Computed values

| Compound | Space group | Functional | Calculated band gap Eg [eV] |
|---|---|---|---|
| monoclinic Ba2LaTaO6 | C2/m, no. 12 | MN12-SX | 5.19 |